We ran HSE06+D3 on an atomically thin sheet of TiSn3S3Se5 (Pm, no. 6) (1-layer slab) (remark: doubtful) and found that its E_vac − E_VBM is 6.63 eV.